Simulation summary

4H-carborundum, defect pair of a B-for-Si substitution and a vanadium-for-Si substitution, 4H, q = 0, Si site with 4 C at 1.89–1.90 Å and Si site with 4 C at 1.88–1.89 Å; r2SCAN; Bader charge on a single Si atom at 3.8 Å from the defect centre 2.72 e; mean Bader charge on 2 Si atoms at 4.0 Å from the defect centre 2.71 e; mean Bader charge on 2 Si atoms at 4.1 Å from the defect centre 2.73 e; mean Bader charge on 2 Si atoms at 4.3 Å from the defect centre 2.72 e; Bader charge on a single Si atom at 4.7 Å from the defect centre 2.72 e
β-Si3N4 (10-10) surface without adsorbates, surface Si atom (bonded to 4 N; 0.6 Å below the adsorbate-free surface's top heavy atom; one of 3 alike) beside intact adsorbed HNMe2, at a coverage of 0.76/nm²; r²SCAN on r²SCAN+rVV10 geometries (remark: a bond of the surface opens); initial-state Bader charge of Si (no core hole) 2.99 e; atoms-in-molecules (AIM) charge on Si with the core vacancy present and its charge counted 2.78 e; range of initial-state Si 2p3/2 core-level shifts among like atoms (max − min) 0.19 eV
OH/H-terminated Si(100)-(2×1) (one of each per dimer, all OH on the same side of the dimer row), surface Si atom (bonded to 3 Si, and to Si of the adsorbate; 1.5 Å below the adsorbate-free surface's top heavy atom) beside reacted SiH2 (turned into H3OSi (with OH from the slab, on Si)), at a coverage of 0.85/nm²; r²SCAN on r²SCAN+rVV10 geometries (remark: the surface is metastable, as it has a lower form; other products may be lower); initial-state Bader charge of Si (no core hole) -0.21 e; atoms-in-molecules (AIM) charge on Si with the core vacancy present and its charge counted -1.52 e